Simulation summary

Formula & Space group & Case & Functional & Remark & Result \\
\hline
scandium manganese phosphide ScMn4P2 & P42/mnm & - & DFT-LDA & - & DOS within ~0.4 eV of EF 0.914 states/eV per atom \\
MgYScAl intermetallic & F-43m & neutral Al on the Y site (AlY), 32-site supercell & SCAN & - & DOS within ~0.4 eV of EF 0.642 states/eV per atom \\
TaSi2 & P3112 & Au substituting for Ta, 1 in 9 & hybrid DFT (HSE06) & - & DOS within ~0.4 eV of EF 0.239 states/eV per atom \\
cubic CaMn7O12 & - & neutral Mn vacancy (VMn) (6-fold site), 40-site supercell & DFT (PBEsol) & not the ground state & DOS within ~0.4 eV of EF 0.217 states/eV per atom; spin polarization near EF 43.63 %; total magnetization of the cell 46.99 Bohr magnetons; highest spin magnetic moment among all atomic sites 3.289 Bohr magnetons \\